formula; symmetry; method; average B-site bond length (6 nearest neighbors) [Å]
monoclinic YScBN3; C2/m, #12; r2SCAN; 1.909
YScB2N4; P2/m; LDA; 2.023
Sc2InGaB2N6; C2; PBEsol; 2.024
monoclinic GaBSb2; Cm, #8; PBE; 2.591